Simulation summary

DD-PBE0 on HSE06 geometries gives La on Hf's site next to interstitial H in HfO2 in Pca21 (charge +1, spin 1/2, about C1 symmetry, nucleus: O with 1 O at 2.07 Å, 2 Hf at 2.09 to 2.11 Å and 1 La at 2.30 Å, with the most spin) (remark: a lower, rearranged state exists; the electron may be partly the host's own) an isotropic ¹⁷O hyperfine constant A$_{iso}$ of -56.0 MHz, an anisotropic ¹⁷O hyperfine coupling constant b (A∥ = a + 2b) of -85.1 MHz, a nuclear quadrupole coupling constant of ¹⁷O of -8.66 MHz and a Voronoi atomic spin population ρ of 0.514 electrons. DFT-r2SCAN gives substitutional W on an Ga site near the amorphous Al$_{2}$O$_{3}$/amorphous InGaZnO$_{4}$ interface (site in the amorphous InGaZnO$_{4}$ film, 0.6 Å off interface 2, CN = 5 (O)) (remark: one site in one model; shallow levels aren't counted) a stable charge state across the a-InGaZnO$_{4}$ band gap of 3 e. RPBE gives an isolated Bi adatom on Nb(110) (remark: the same calculation in r2SCAN+rVV10 missed its lab check on metal adatoms) an adatom adsorption energy E$_{ads}$ (gas-phase atom as zero, negative if bound) of -3.483 eV. LAK on r²SCAN geometries predicts that an O atom (bonded to 1 In and 3 Zn at 1.94 to 2.10 Å) (the higher in coupling of 2 such) in In-Zn-O in the amorphous phase (In:Zn at. ratio 1:2) (defect-free, melt-quenched sample 4) (remark: such values missed their lab check; a learned potential made the glass) has a ¹⁷O quadrupole coupling C_Q (eQV_zz/h) of -1.36 MHz. DD-r²SCAN gives the C–C complex (C$_\text{B}$–C$_\text{N}$) in zinc blende boron nitride (lowest-energy configuration for each charge state) (remark: not checked against measurements) a lowest of the three principal elastic dipole components, charge +1, Fermi level pinned to the VBM (positive = lattice dilation) of -1.2 eV, an intermediate principal value of the elastic dipole tensor (positive = expansive) for charge state +1, Fermi level at the VBM of 3.0 eV and a largest principal value of the elastic dipole tensor in charge state +1 with the Fermi level at the VBM (positive for lattice expansion) of 4.0 eV. rev-vdW-DF2 gives the band of the Al-C stretch of CH3 bonded to Al and Mo (mixed with the Mo-C stretch of CH3 bonded to Al and Mo; one mode per cell) at the reacting site after the step AlMe3 → AlMe2* + Me* on Mo(110) with no preadsorbed species (slab model with a cell area of 1.1 nm²) (remark: such values missed their lab check in r2SCAN+rVV10; the product may have lower forms) a harmonic normal-mode frequency of 442 cm⁻¹. r²SCAN+rVV10 gives the etch step *InCl + HCl(g) → *InCl-Cl + H (on 1 O) (HCl splitting its H-Cl bond; once the site has reacted with 1 HCl) on bare amorphous InGaZnO4 (at a site with one In that starts bonded to O at 1.96, O at 2.01, O at 2.13 and O at 2.22 Å, 1.16 nm² cell) (remark: one patch of a glass that a learned potential made; the reference surface relaxed to a lower form; the saddle may be that of another motion; the site starts with other ligands than the equation's; charges from the smooth valence density) a Bader charge Q$_{B}$ (reacting In, TS) of 1.84 e, a Bader charge Q$_{B}$ (reacting O, TS) of -1.17 e, a Bader charge Q$_{B}$ (reacting Cl, TS) of -0.28 e and a Bader charge Q$_{B}$ (reacting H, TS) of 0.34 e. LAK on r²SCAN geometries gives an O atom (bonded to 3 In and 1 Ga; 2.98 Å from the defect) at an O vacancy (charge +2; the missing O was bonded to 1 In, 1 Ga and 1 Zn; nearest metals Zn at 2.3 Å, In at 2.4 Å, Ga at 2.6 Å, In at 3.0 Å and In at 3.2 Å) in amorphous In-Ga-Zn oxide (In:Ga:Zn = 2:3:1) (remark: such values missed their lab check; a learned potential made the glass; includes a lasting rearrangement of the glass) a ¹⁷O quadrupole coupling C_Q (eQV_zz/h) of -1.20 MHz.